Relaxed structures from a DFT study of interstitial N at the Si core of the Frank partial of vacancy type in SiC (P63mc)

They can include metastable forms and reference structures, such as a clean host or a free molecule. Learned potentials proposed many of the starting structures, and made any amorphous part.

The defect in the perfect supercell (C384NSi384, charge +1), relaxed in r2SCAN:
769
Lattice="15.992 -20.1532 0 15.992 20.1532 0 0 0 12.3107" pbc="T T T"
C 17.764 -15.749 0.003
C 10.657 -13.224 -0.001
C 21.321 -13.235 0.001
Si 14.212 -12.589 -0.001
Si 19.546 -12.599 0
C 14.216 -10.699 -0.001
C 19.546 -10.705 0
Si 10.661 -10.076 -0.001
Si 15.993 -10.076 -0.001
Si 21.324 -10.08 0
C 10.665 -8.19 -0.001
C 15.995 -8.189 -0.001
C 21.324 -8.192 -0.001
Si 12.443 -7.558 -0.001
Si 17.771 -7.559 -0.001
Si 23.1 -7.561 -0.001
C 12.445 -5.665 -0.001
C 17.772 -5.665 -0.001
C 23.1 -5.666 -0.001
Si 15.996 -5.041 -0.001
Si 21.323 -5.042 -0.001
Si 26.651 -5.042 -0.001
C 15.996 -3.152 -0.001
C 21.322 -3.153 -0.001
Si 14.221 -2.521 -0.001
Si 19.545 -2.522 -0.001
C 14.219 -0.626 -0.001
C 19.543 -0.627 -0.001
Si 15.994 -0.002 -0.001
Si 21.316 -0.003 -0.001
C 10.666 1.886 -0.001
C 15.992 1.886 -0.001
C 21.318 1.886 -0.001
Si 7.119 2.519 0
Si 12.443 2.518 -0.001
Si 17.767 2.517 -0.001
Si 23.091 2.519 -0.001
C 7.108 4.411 0
C 12.439 4.412 -0.001
C 17.768 4.412 -0.001
C 23.095 4.413 -0.001
Si 5.33 5.03 -0.001
Si 10.664 5.036 -0.001
Si 15.991 5.035 -0.001
Si 21.318 5.035 -0.001
C 10.662 6.924 -0.001
C 15.991 6.924 -0.001
C 21.321 6.923 -0.001
Si 8.886 7.555 -0.001
Si 14.215 7.554 -0.001
Si 19.544 7.553 -0.001
Si 24.872 7.557 -0.001
C 8.885 9.449 -0.001
C 14.215 9.45 -0.001
Si 10.662 10.073 -0.001
Si 15.992 10.069 -0.001
C 10.662 11.963 -0.001
C 15.993 11.959 -0.001
Si 12.438 12.592 -0.001
C 12.439 14.49 -0.001
C 17.776 14.475 0
C 16.002 16.996 0.014
Si 14.209 17.628 0.002
Si 15.066 -17.59 1.538
C 15.089 -15.715 1.538
Si 13.311 -15.099 1.538
Si 18.653 -15.117 1.538
C 13.321 -13.218 1.538
C 18.656 -13.232 1.538
Si 11.544 -12.59 1.538
Si 16.88 -12.593 1.538
C 11.549 -10.699 1.538
C 16.882 -10.702 1.538
C 22.212 -10.706 1.538
Si 7.997 -10.082 1.538
Si 13.327 -10.075 1.538
Si 18.659 -10.079 1.538
C 8.002 -8.195 1.538
C 13.33 -8.189 1.538
C 18.659 -8.191 1.538
C 23.989 -8.192 1.538
Si 9.779 -7.561 1.538
Si 15.107 -7.558 1.538
Si 20.436 -7.56 1.538
Si 25.765 -7.56 1.538
C 9.784 -5.667 1.538
C 15.108 -5.665 1.538
C 20.436 -5.666 1.538
C 25.765 -5.664 1.538
Si 8.011 -5.048 1.538
Si 13.333 -5.041 1.538
Si 18.659 -5.041 1.538
Si 23.986 -5.042 1.538
C 2.771 -3.257 1.538
C 8.016 -3.159 1.538
C 13.334 -3.153 1.538
C 18.659 -3.153 1.538
C 23.986 -3.152 1.538
C 29.314 -3.145 1.538
Si 6.247 -2.532 1.538
Si 11.56 -2.522 1.538
Si 16.883 -2.521 1.538
Si 22.207 -2.522 1.538
Si 27.529 -2.52 1.538
N 1.44 -1.055 1.541
C 6.25 -0.633 1.538
C 11.557 -0.627 1.538
C 16.881 -0.627 1.538
C 22.203 -0.627 1.538
C 27.508 -0.623 1.538
C 0.38 -0.263 1.538
Si 2.903 -0.061 1.538
Si 8.023 -0.005 1.538
Si 13.333 -0.002 1.538
Si 18.655 -0.003 1.538
Si 23.975 -0.001 1.538
Si 29.261 0.012 1.538
C 2.635 1.815 1.538
C 8.004 1.884 1.538
C 13.329 1.886 1.538
C 18.655 1.886 1.538
C 23.98 1.887 1.538
C 29.299 1.897 1.538
Si 4.447 2.5 1.538
Si 9.781 2.518 1.538
Si 15.105 2.518 1.538
Si 20.43 2.517 1.538
Si 25.752 2.522 1.538
C 4.432 4.394 1.538
C 9.775 4.412 1.538
C 15.104 4.412 1.538
C 20.432 4.412 1.538
C 25.759 4.415 1.538
Si 7.999 5.036 1.538
Si 13.328 5.036 1.538
Si 18.655 5.035 1.538
Si 23.981 5.038 1.538
C 7.996 6.923 1.538
C 13.326 6.925 1.538
C 18.656 6.923 1.538
C 23.986 6.925 1.538
Si 6.22 7.553 1.538
Si 11.55 7.555 1.538
Si 16.88 7.553 1.538
Si 22.209 7.553 1.538
C 16.881 9.448 1.538
C 22.212 9.447 1.538
C 11.55 9.45 1.538
Si 7.997 10.073 1.538
Si 13.326 10.071 1.538
Si 18.659 10.067 1.538
C 13.327 11.962 1.538
C 18.665 11.956 1.538
Si 15.103 12.585 1.538
Si 20.453 12.567 1.538
C 15.103 14.483 1.538
C 20.474 14.45 1.538
Si 18.706 15.037 1.538
Si 13.324 15.11 1.538
Si 17 17.416 1.538
C 15.946 -18.178 3.109
Si 17.759 -17.641 3.087
C 17.764 -15.749 3.073
Si 15.985 -15.106 3.081
C 10.657 -13.224 3.077
C 15.991 -13.223 3.078
C 21.321 -13.235 3.075
Si 14.212 -12.59 3.078
Si 19.546 -12.599 3.077
C 8.885 -10.703 3.078
C 14.216 -10.699 3.077
C 19.547 -10.705 3.077
Si 10.661 -10.076 3.077
Si 15.993 -10.076 3.077
Si 21.324 -10.081 3.077
C 10.665 -8.19 3.078
C 15.995 -8.189 3.077
C 21.324 -8.192 3.077
Si 7.117 -7.567 3.079
Si 12.443 -7.558 3.077
Si 17.771 -7.559 3.077
Si 23.1 -7.561 3.077
C 7.125 -5.674 3.079
C 12.445 -5.665 3.077
C 17.772 -5.665 3.077
C 23.1 -5.666 3.077
Si 5.354 -5.059 3.079
Si 10.671 -5.043 3.078
Si 15.996 -5.041 3.077
Si 21.323 -5.042 3.077
Si 26.651 -5.042 3.078
C 5.366 -3.169 3.082
C 10.673 -3.154 3.078
C 15.996 -3.152 3.077
C 21.322 -3.153 3.077
C 26.65 -3.151 3.078
Si 3.6 -2.556 3.089
Si 8.901 -2.525 3.079
Si 14.221 -2.521 3.077
Si 19.545 -2.522 3.077
Si 24.869 -2.521 3.078
C 3.644 -0.65 3.111
C 8.9 -0.629 3.08
C 14.219 -0.626 3.077
C 19.543 -0.627 3.077
C 24.861 -0.626 3.079
C 30.109 -0.623 3.104
Si 5.399 -0.007 3.097
Si 10.674 -0.003 3.078
Si 15.994 -0.002 3.077
Si 21.316 -0.003 3.077
Si 26.627 0.002 3.082
C 5.339 1.88 3.079
C 10.666 1.886 3.078
C 15.992 1.886 3.077
C 21.318 1.886 3.077
C 26.641 1.89 3.079
Si 7.119 2.519 3.077
Si 12.443 2.518 3.077
Si 17.767 2.517 3.077
Si 23.091 2.519 3.077
Si 28.41 2.53 3.083
C 7.108 4.411 3.076
C 12.439 4.412 3.077
C 17.768 4.412 3.077
C 23.095 4.413 3.077
C 28.423 4.422 3.079
Si 5.33 5.03 3.077
Si 10.664 5.036 3.077
Si 15.991 5.035 3.077
Si 21.318 5.035 3.077
Si 26.643 5.043 3.078
C 10.662 6.924 3.077
C 15.991 6.924 3.077
C 21.321 6.923 3.078
Si 8.886 7.555 3.077
Si 14.215 7.554 3.077
Si 19.544 7.553 3.078
Si 24.872 7.557 3.077
C 8.885 9.449 3.077
C 14.215 9.45 3.077
C 19.547 9.447 3.078
Si 10.662 10.073 3.077
Si 15.992 10.069 3.077
Si 21.326 10.066 3.08
C 10.662 11.963 3.077
C 15.993 11.959 3.078
C 21.332 11.952 3.082
Si 12.438 12.592 3.077
Si 17.773 12.579 3.08
C 12.439 14.49 3.077
C 17.776 14.475 3.077
Si 15.992 15.09 3.08
C 16.002 16.995 3.062
Si 14.209 17.628 3.074
Si 31.797 0.131 3.234
C 15.088 -15.708 4.629
Si 13.31 -15.097 4.62
Si 18.656 -15.118 4.615
C 13.321 -13.216 4.617
C 18.656 -13.231 4.615
Si 11.544 -12.589 4.616
Si 16.881 -12.592 4.617
C 11.549 -10.698 4.616
C 16.882 -10.7 4.616
C 22.211 -10.706 4.615
Si 7.997 -10.081 4.617
Si 13.327 -10.075 4.616
Si 18.659 -10.078 4.616
C 8.002 -8.193 4.618
C 13.33 -8.188 4.616
C 18.66 -8.191 4.616
C 23.989 -8.192 4.616
Si 9.779 -7.56 4.617
Si 15.107 -7.558 4.616
Si 20.436 -7.56 4.616
Si 25.765 -7.561 4.616
C 9.783 -5.667 4.617
C 15.108 -5.664 4.616
C 20.436 -5.666 4.616
C 25.765 -5.665 4.616
Si 8.01 -5.046 4.618
Si 13.333 -5.04 4.616
Si 18.659 -5.041 4.616
Si 23.986 -5.042 4.616
C 8.014 -3.157 4.619
C 13.334 -3.152 4.616
C 18.659 -3.153 4.616
C 23.985 -3.153 4.617
C 29.32 -3.151 4.615
C 2.67 -3.149 4.612
Si 6.244 -2.53 4.622
Si 11.559 -2.522 4.617
Si 16.883 -2.521 4.616
Si 22.207 -2.522 4.616
Si 27.533 -2.522 4.618
C 0.872 -0.606 4.591
C 6.253 -0.634 4.633
C 11.558 -0.627 4.617
C 16.881 -0.627 4.616
C 22.203 -0.627 4.617
C 27.505 -0.625 4.628
Si 2.673 -0.001 4.604
Si 8.022 -0.004 4.624
Si 13.333 -0.002 4.617
Si 18.655 -0.003 4.616
Si 23.974 -0.001 4.618
C 2.663 1.882 4.614
C 8.002 1.885 4.617
C 13.329 1.886 4.616
C 18.655 1.886 4.616
C 23.979 1.887 4.617
C 29.298 1.899 4.626
Si 4.446 2.515 4.616
Si 9.78 2.518 4.617
Si 15.105 2.518 4.616
Si 20.429 2.517 4.616
Si 25.751 2.523 4.618
C 4.44 4.407 4.616
C 9.774 4.412 4.616
C 15.104 4.412 4.616
C 20.431 4.412 4.616
C 25.758 4.416 4.617
Si 7.998 5.036 4.616
Si 13.328 5.036 4.616
Si 18.655 5.035 4.616
Si 23.981 5.038 4.616
C 7.996 6.923 4.616
C 13.327 6.925 4.616
C 18.656 6.924 4.616
C 23.985 6.925 4.616
Si 6.22 7.553 4.615
Si 11.55 7.555 4.616
Si 16.88 7.554 4.616
Si 22.209 7.554 4.617
C 16.881 9.45 4.616
C 22.213 9.447 4.618
C 11.55 9.45 4.616
Si 7.997 10.072 4.616
Si 13.327 10.073 4.616
Si 18.659 10.069 4.617
C 13.327 11.963 4.616
C 18.661 11.958 4.618
Si 15.104 12.589 4.617
Si 20.439 12.587 4.616
C 15.105 14.487 4.618
C 20.441 14.486 4.615
Si 13.325 15.11 4.617
Si 18.663 15.105 4.616
Si 16.883 17.639 4.599
Si 15.069 -17.581 4.653
Si 29.258 0.009 4.651
C 3.55 -0.627 6.15
C 15.996 17.011 6.147
Si 15.982 -20.144 6.164
C 15.982 -18.256 6.158
Si 17.765 -17.631 6.156
C 17.764 -15.739 6.154
Si 15.989 -15.099 6.161
C 10.657 -13.224 6.155
C 15.992 -13.218 6.157
C 21.322 -13.232 6.154
Si 14.213 -12.588 6.156
Si 19.546 -12.598 6.154
C 8.885 -10.702 6.156
C 14.216 -10.698 6.155
C 19.546 -10.705 6.154
Si 10.662 -10.076 6.155
Si 15.994 -10.075 6.155
Si 21.324 -10.081 6.154
C 10.665 -8.189 6.156
C 15.995 -8.188 6.155
C 21.324 -8.193 6.155
Si 7.112 -7.561 6.155
Si 12.443 -7.558 6.155
Si 17.772 -7.559 6.155
Si 23.1 -7.561 6.155
C 7.114 -5.666 6.155
C 12.445 -5.664 6.155
C 17.772 -5.665 6.155
C 23.1 -5.666 6.155
Si 5.338 -5.044 6.155
Si 10.67 -5.041 6.156
Si 15.996 -5.04 6.155
Si 21.323 -5.042 6.155
Si 26.651 -5.043 6.155
C 5.337 -3.154 6.154
C 10.672 -3.153 6.156
C 15.996 -3.152 6.155
C 21.322 -3.154 6.155
C 26.651 -3.153 6.156
Si 3.56 -2.523 6.155
Si 8.899 -2.523 6.157
Si 14.221 -2.521 6.155
Si 19.545 -2.522 6.155
Si 24.87 -2.522 6.156
C 8.9 -0.628 6.16
C 14.22 -0.626 6.155
C 19.541 -0.627 6.154
C 24.859 -0.626 6.159
C 30.197 -0.62 6.156
Si 5.338 -0.005 6.155
Si 10.674 -0.003 6.157
Si 15.995 -0.002 6.155
Si 21.314 -0.003 6.155
Si 26.626 0.002 6.164
C 5.331 1.883 6.154
C 10.665 1.886 6.155
C 15.992 1.886 6.155
C 21.316 1.886 6.155
C 26.638 1.891 6.158
Si 7.112 2.516 6.155
Si 12.442 2.518 6.155
Si 17.767 2.517 6.155
Si 23.089 2.519 6.155
Si 28.408 2.53 6.162
C 7.107 4.41 6.154
C 12.439 4.413 6.155
C 17.767 4.412 6.155
C 23.094 4.413 6.155
C 28.419 4.422 6.157
Si 5.332 5.035 6.155
Si 10.663 5.036 6.155
Si 15.991 5.036 6.155
Si 21.317 5.036 6.155
Si 26.642 5.044 6.156
C 10.662 6.925 6.155
C 15.991 6.925 6.155
C 21.32 6.924 6.155
Si 8.885 7.555 6.155
Si 14.215 7.555 6.155
Si 19.544 7.554 6.155
Si 24.872 7.558 6.155
C 8.885 9.449 6.155
C 19.547 9.449 6.156
C 14.216 9.451 6.155
Si 10.662 10.073 6.155
Si 15.993 10.072 6.155
Si 21.324 10.072 6.155
C 10.662 11.963 6.155
C 15.994 11.963 6.155
C 21.326 11.962 6.155
Si 12.438 12.593 6.155
Si 17.772 12.591 6.155
C 12.439 14.49 6.155
C 17.772 14.49 6.154
Si 15.996 15.115 6.154
Si 14.213 17.633 6.154
Si 15.091 -17.622 7.694
C 15.097 -15.731 7.694
Si 13.318 -15.106 7.694
Si 18.657 -15.115 7.693
C 13.324 -13.221 7.694
C 18.656 -13.228 7.694
Si 11.546 -12.592 7.694
Si 16.882 -12.587 7.694
C 11.551 -10.699 7.694
C 16.882 -10.698 7.694
C 22.211 -10.705 7.694
Si 7.997 -10.079 7.694
Si 13.327 -10.074 7.694
Si 18.66 -10.077 7.694
C 8 -8.19 7.694
C 13.33 -8.188 7.694
C 18.66 -8.191 7.694
C 23.989 -8.192 7.694
Si 9.777 -7.559 7.694
Si 15.107 -7.557 7.694
Si 20.436 -7.56 7.694
Si 25.765 -7.561 7.694
C 9.779 -5.664 7.693
C 15.109 -5.664 7.694
C 20.436 -5.666 7.694
C 25.765 -5.666 7.694
Si 8.003 -5.042 7.693
Si 13.334 -5.04 7.693
Si 18.66 -5.041 7.694
Si 23.986 -5.043 7.694
C 2.668 -3.15 7.693
C 8.003 -3.153 7.693
C 13.335 -3.152 7.693
C 18.659 -3.153 7.694
C 23.985 -3.154 7.694
C 29.319 -3.149 7.694
Si 6.227 -2.524 7.693
Si 11.561 -2.521 7.693
Si 16.883 -2.521 7.694
Si 22.206 -2.522 7.694
Si 27.537 -2.52 7.694
C 0.887 -0.621 7.693
C 6.222 -0.629 7.693
C 11.561 -0.627 7.693
C 16.881 -0.627 7.694
C 22.2 -0.627 7.694
C 27.53 -0.623 7.694
Si 2.668 0 7.693
Si 8.005 -0.004 7.693
Si 13.335 -0.002 7.693
Si 18.655 -0.003 7.694
Si 23.97 -0.001 7.694
Si 29.304 0.005 7.694
C 2.662 1.887 7.694
C 7.998 1.884 7.693
C 13.33 1.887 7.694
C 18.655 1.886 7.694
C 23.976 1.888 7.694
C 29.307 1.895 7.694
Si 4.444 2.517 7.693
Si 9.777 2.517 7.693
Si 15.105 2.518 7.694
Si 20.429 2.517 7.694
Si 25.747 2.524 7.694
C 4.441 4.41 7.694
C 9.773 4.411 7.693
C 15.104 4.413 7.694
C 20.431 4.412 7.694
C 25.756 4.417 7.694
Si 7.997 5.035 7.693
Si 13.328 5.036 7.694
Si 18.655 5.035 7.694
Si 23.979 5.039 7.694
C 7.996 6.923 7.694
C 13.327 6.925 7.694
C 18.656 6.924 7.694
C 23.984 6.926 7.694
Si 6.22 7.554 7.694
Si 11.55 7.556 7.694
Si 16.88 7.555 7.694
Si 22.208 7.556 7.694
C 11.551 9.451 7.694
C 16.881 9.451 7.693
C 22.212 9.45 7.693
Si 7.997 10.073 7.694
Si 13.328 10.074 7.693
Si 18.658 10.072 7.693
C 13.329 11.965 7.694
C 18.66 11.963 7.693
Si 15.105 12.595 7.693
Si 20.438 12.591 7.693
C 15.107 14.495 7.693
C 20.438 14.488 7.693
Si 13.327 15.113 7.694
Si 18.662 15.111 7.693
Si 16.883 17.633 7.693
Si 15.982 -20.145 9.222
C 15.982 -18.256 9.229
Si 17.765 -17.631 9.231
C 17.764 -15.739 9.233
Si 15.989 -15.099 9.226
C 10.657 -13.224 9.232
C 15.992 -13.218 9.23
C 21.322 -13.232 9.233
Si 14.213 -12.588 9.232
Si 19.546 -12.598 9.233
C 8.885 -10.702 9.232
C 14.216 -10.698 9.232
C 19.546 -10.705 9.233
Si 10.662 -10.076 9.232
Si 15.994 -10.075 9.232
Si 21.324 -10.081 9.233
C 10.665 -8.189 9.231
C 15.995 -8.188 9.233
C 21.324 -8.193 9.233
Si 7.112 -7.561 9.232
Si 12.443 -7.558 9.232
Si 17.772 -7.559 9.232
Si 23.1 -7.561 9.232
C 7.114 -5.666 9.232
C 12.445 -5.664 9.232
C 17.772 -5.665 9.232
C 23.1 -5.666 9.232
Si 5.338 -5.044 9.232
Si 10.67 -5.041 9.231
Si 15.996 -5.04 9.232
Si 21.323 -5.042 9.232
Si 26.651 -5.043 9.232
C 5.337 -3.154 9.233
C 10.672 -3.153 9.231
C 15.996 -3.152 9.232
C 21.322 -3.154 9.232
C 26.651 -3.153 9.231
Si 3.56 -2.523 9.232
Si 8.899 -2.523 9.23
Si 14.221 -2.521 9.232
Si 19.545 -2.522 9.232
Si 24.87 -2.522 9.231
C 3.551 -0.627 9.237
C 8.899 -0.628 9.227
C 14.22 -0.626 9.232
C 19.541 -0.627 9.233
C 24.859 -0.626 9.229
C 30.197 -0.62 9.231
Si 5.338 -0.005 9.232
Si 10.674 -0.003 9.23
Si 15.995 -0.002 9.232
Si 21.314 -0.003 9.232
Si 26.626 0.002 9.223
C 5.331 1.883 9.233
C 10.665 1.886 9.232
C 15.992 1.886 9.232
C 21.316 1.886 9.233
C 26.638 1.891 9.229
Si 7.112 2.516 9.232
Si 12.442 2.518 9.232
Si 17.767 2.517 9.232
Si 23.089 2.519 9.232
Si 28.408 2.53 9.225
C 7.107 4.41 9.233
C 12.439 4.413 9.232
C 17.767 4.412 9.232
C 23.094 4.413 9.232
C 28.419 4.422 9.23
Si 5.332 5.035 9.232
Si 10.663 5.036 9.232
Si 15.991 5.036 9.232
Si 21.317 5.036 9.232
Si 26.642 5.044 9.231
C 10.662 6.925 9.232
C 15.991 6.925 9.232
C 21.32 6.924 9.232
Si 8.885 7.555 9.232
Si 14.215 7.555 9.232
Si 19.544 7.554 9.232
Si 24.872 7.558 9.232
C 8.885 9.449 9.232
C 19.547 9.449 9.232
C 14.216 9.451 9.232
Si 10.662 10.073 9.232
Si 15.993 10.072 9.232
Si 21.324 10.072 9.232
C 10.662 11.963 9.232
C 15.994 11.964 9.232
C 21.326 11.962 9.232
Si 12.438 12.593 9.232
Si 17.772 12.591 9.232
C 12.439 14.49 9.232
C 17.772 14.49 9.233
Si 15.996 15.115 9.233
C 15.996 17.011 9.24
Si 14.213 17.633 9.233
Si 15.069 -17.581 10.734
Si 29.258 0.009 10.736
C 15.088 -15.708 10.759
Si 13.31 -15.097 10.767
Si 18.656 -15.118 10.772
C 13.321 -13.217 10.77
C 18.656 -13.231 10.772
Si 11.544 -12.589 10.771
Si 16.881 -12.592 10.771
C 11.549 -10.698 10.771
C 16.882 -10.7 10.771
C 22.211 -10.706 10.772
Si 7.997 -10.081 10.77
Si 13.327 -10.075 10.771
Si 18.659 -10.078 10.771
C 8.002 -8.193 10.769
C 13.33 -8.188 10.771
C 18.66 -8.191 10.771
C 23.989 -8.192 10.771
Si 9.779 -7.56 10.77
Si 15.107 -7.558 10.771
Si 20.436 -7.56 10.771
Si 25.765 -7.561 10.771
C 9.783 -5.667 10.77
C 15.108 -5.664 10.771
C 20.436 -5.666 10.771
C 25.765 -5.665 10.771
Si 8.01 -5.046 10.769
Si 13.333 -5.04 10.771
Si 18.659 -5.041 10.771
Si 23.986 -5.042 10.771
C 8.014 -3.157 10.768
C 13.334 -3.152 10.771
C 18.659 -3.153 10.771
C 23.985 -3.153 10.771
C 29.32 -3.151 10.772
C 2.67 -3.149 10.774
Si 6.244 -2.53 10.765
Si 11.559 -2.522 10.77
Si 16.883 -2.521 10.771
Si 22.207 -2.522 10.771
Si 27.534 -2.522 10.769
C 0.872 -0.607 10.795
C 6.253 -0.634 10.754
C 11.558 -0.627 10.77
C 16.881 -0.627 10.771
C 22.203 -0.627 10.771
C 27.505 -0.625 10.76
Si 2.673 -0.001 10.783
Si 8.022 -0.004 10.763
Si 13.333 -0.002 10.771
Si 18.655 -0.003 10.771
Si 23.974 -0.001 10.769
C 2.663 1.882 10.774
C 8.002 1.885 10.77
C 13.329 1.886 10.771
C 18.655 1.886 10.771
C 23.979 1.887 10.771
C 29.298 1.899 10.761
Si 4.447 2.515 10.771
Si 9.78 2.518 10.771
Si 15.105 2.518 10.771
Si 20.429 2.517 10.771
Si 25.751 2.523 10.769
C 4.44 4.407 10.771
C 9.774 4.412 10.771
C 15.104 4.412 10.771
C 20.431 4.412 10.771
C 25.758 4.416 10.771
Si 7.998 5.035 10.771
Si 13.328 5.036 10.771
Si 18.655 5.035 10.771
Si 23.981 5.038 10.771
C 7.996 6.923 10.771
C 13.327 6.925 10.771
C 18.656 6.924 10.771
C 23.985 6.925 10.771
Si 6.22 7.553 10.772
Si 11.55 7.555 10.771
Si 16.88 7.554 10.771
Si 22.209 7.554 10.77
C 16.881 9.45 10.771
C 22.213 9.447 10.769
C 11.55 9.45 10.771
Si 7.997 10.072 10.771
Si 13.327 10.073 10.771
Si 18.659 10.069 10.77
C 13.328 11.963 10.771
C 18.661 11.958 10.769
Si 15.104 12.589 10.77
Si 20.439 12.587 10.771
C 15.105 14.487 10.769
C 20.441 14.486 10.772
Si 13.325 15.11 10.77
Si 18.663 15.105 10.771
Si 16.883 17.639 10.787
Si 31.798 0.13 12.152
C 15.947 -18.178 12.279
Si 17.759 -17.641 12.301
Si 15.985 -15.106 12.307
C 15.991 -13.223 12.309
C 8.885 -10.703 12.309
Si 7.117 -7.568 12.309
C 7.125 -5.674 12.308
Si 5.354 -5.059 12.308
Si 10.671 -5.043 12.309
C 5.366 -3.169 12.305
C 10.673 -3.154 12.309
C 26.65 -3.151 12.309
Si 3.6 -2.556 12.298
Si 8.901 -2.525 12.308
Si 24.869 -2.521 12.309
C 3.644 -0.65 12.276
C 8.9 -0.629 12.307
C 24.861 -0.626 12.308
C 30.11 -0.623 12.284
Si 5.399 -0.007 12.29
Si 10.674 -0.003 12.309
Si 26.627 0.002 12.306
C 5.339 1.88 12.309
C 26.641 1.89 12.308
Si 28.41 2.53 12.304
C 28.423 4.422 12.308
Si 26.643 5.043 12.309
C 19.547 9.447 12.309
Si 21.326 10.066 12.307
C 21.332 11.952 12.305
Si 17.773 12.579 12.307
Si 15.993 15.09 12.307
